We ran transition-state theory on HSE06-D3(BJ)//r²SCAN+rVV10 with a CCSD(T) cluster correction on the reaction Si-N-H* + AlCl3 → Si-N-AlCl2* + HCl (next cycle's ligand exchange; following N-H* + SiCl4 → N-SiCl3* + HCl and then N-SiCl3* + NH3 → N-SiCl2(NH2)* + HCl and then N-SiCl2(NH2)* + NH3 → N-SiCl(NH2)2* + HCl and then N-SiCl(NH2)2* + NH3 → N-Si(NH2)3* + HCl; the grafted Si is bonded to one NH of the surface) on β-Si3N4(0001) with 6.0 NH2 and 6.0 NH per nm² (1.50 nm² cell) (remark: r2SCAN+rVV10 missed its lab check on barriers; the products lie above the transition state) and found that its common logarithm of the rate coefficient in s⁻¹ for reaction from the adsorbed state at T = 100 °C is 0.8, its common logarithm of the rate coefficient in s⁻¹ for reaction from the adsorbed state at T = 200 °C is 3.2, its common logarithm of the rate coefficient in s⁻¹ for reaction from the adsorbed state at T = 300 °C is 4.8 and its common logarithm of the rate coefficient in s⁻¹ for reaction from the adsorbed state at T = 400 °C is 5.9.
We ran transition-state theory on HSE06-D3(BJ)//r²SCAN+rVV10 with a ωB97M-V cluster correction on the etch step (*GeH)(*Si)2SiH + HF(g) → (*Si)2SiHF + *GeH2 (HF breaking the Si-Ge dimer bond) on Si0.5Ge0.5(100)-2×1 with one H saturating the dangling bond of each dimer atom (Si site, nearest neighbors before the step: H 1.49 Å, Si 2.35 Å, Si 2.36 Å, Ge 2.46 Å, bond broken: 2.46 Å, cell area: 1.22 nm²) (remark: r2SCAN+rVV10 missed its lab check on barriers; one random arrangement of the alloy) and found that its common logarithm of the rate coefficient in s⁻¹ for crossing the barrier from the adsorbed state at 25 °C is -13.2 and its common logarithm of the rate coefficient in s⁻¹ for crossing the barrier from the adsorbed state at 250 °C is -2.2.
When the etch step (*O)3Si(OH) + HF(g) → (*O)3SiF + H2O(g) (HF replacing OH) on amorphous SiO2 with a free OH density of 1.4 nm⁻² (at the silicon atom originally bound to oxygen at 1.62, 1.64, 1.64 and 1.66 Å, with the 1.62 Å bond being cleaved, 1.45 nm² slab model) is calculated with transition-state theory on HSE06-D3(BJ)//r²SCAN+rVV10 with a ωB97M-V cluster correction (remark: r2SCAN+rVV10 missed its lab check on barriers; one patch of a glass that a learned potential made; one site of one small amorphous model; other bonds change too; the surface is metastable, as it has a lower form), the common logarithm of the rate coefficient in s⁻¹ for crossing the barrier from the adsorbed state at 25 °C is -8.5, the common logarithm of the rate coefficient in s⁻¹ for crossing the barrier from the adsorbed state at 250 °C is 0.3 and the common logarithm of the rate coefficient in s⁻¹ for crossing the barrier from the adsorbed state at 600 °C is 4.9.
We ran transition-state theory on r²SCAN+rVV10 on the reaction Ge-H* + SiH2Cl2 → Ge-Cl* + SiH3Cl (ligand's swap with surface hydrogen) on H-passivated Ge(100)-(2×1), each dimer atom bonded to one H (1.28 nm² slab cell) (remark: not checked against measurements) and found that its log10 of the rate coefficient in s⁻¹ for crossing the barrier out of the adsorbed state at 300 °C is 0.7 and its log10 of the rate coefficient in s⁻¹ for crossing the barrier out of the adsorbed state at 400 °C is 2.5.